Simulation summary

DFT (LDA) run on Cd2Zn3S3Se2 in Imm2, +3% biaxial strain in the (010) plane finished: E(ε) − E(0) = 14.87 meV atom⁻¹, average in-plane stress (σxx + σyy)/2 (tensile > 0) = 3.551 GPa
DFT-PBEsol run on SnB2TiS6 in R-3, -0.5% biaxial strain in the (0001) plane finished: E(ε) − E(0) = 0.331 meV atom⁻¹, average in-plane stress (σxx + σyy)/2 (tensile > 0) = -0.543 GPa
MACE-MPA-0 (machine-learned potential) run on In2O7Ti2 in C2/m, monoclinic, under biaxial strain of -1% in the (001) plane finished: E(ε) − E(0) = 1.764 meV atom⁻¹, average in-plane stress (σxx + σyy)/2 (tensile > 0) = -2.013 GPa
r²SCAN+D3(BJ) run on PtSSe3Zr in P3m1, trigonal, under biaxial strain of +1.5% in the (0001) plane finished: E(ε) − E(0) = 5.295 meV atom⁻¹, average in-plane stress (σxx + σyy)/2 (tensile > 0) = 2.431 GPa
DFT-PBEsol run on AgCuRb2Se4Zn2 in C2/m, monoclinic, uniaxial strain ε = -1.6% along [100] finished: E(ε) − E(0) = 0.589 meV atom⁻¹, uniaxial stress (+ tensile, − compressive) = -0.456 GPa
PBEsol+D3(BJ) run on CsAuF6 in R-3m, +1% biaxial strain in the (0001) plane, other dimensions held finished: E(ε) − E(0) = 0.440 meV atom⁻¹, average in-plane stress (σxx + σyy)/2 (tensile > 0) = 0.475 GPa
r²SCAN+rVV10 run on Pb4SSnTe4 in R-3m, rhombohedral, +2% (10-10) biaxial strain, out-of-plane dimension fixed finished: E(ε) − E(0) = 8.522 meV atom⁻¹, average in-plane stress (σxx + σyy)/2 (tensile > 0) = 2.036 GPa
DFT-r2SCAN run on moissanite-6H (CSi), +3% (11-20) biaxial strain, out-of-plane dimension fixed finished: E(ε) − E(0) = 32.90 meV atom⁻¹, average in-plane stress (σxx + σyy)/2 (tensile > 0) = 16.02 GPa